crystal & symmetry & method & remark & energy of mixing from Mg2SSe and Zn2SSe in the I-42d structure [meV/atom] \\
\hline
Mg$_3$ZnS$_2$Se$_2$ & C2, No. 5 & HSE06 & doubtful: it includes the strain energy of another functional's geometry & 6.339 \\